Within ωB97X-D3(BJ), the gas-phase ligand exchange SiHCl(CH3)2 + SiH4 → SiH2ClCH3 + SiH3CH3 is found to have a d(Si-C) for the reacting bond of reactant 1 of 1.86 Å, a Si–C Mayer bond order in the first reactant (reacting bond) of 1.13, an atomic charge of Si in the first reactant from Hirshfeld population analysis of 0.37 e, a r(Si-H) for the reacting bond of reactant 2 of 1.48 Å, a MBO of the reacting Si–H bond in reactant 2 of 0.96 and a q<sub>Hirshfeld</sub>(Si) in reactant 2 of 0.29 e.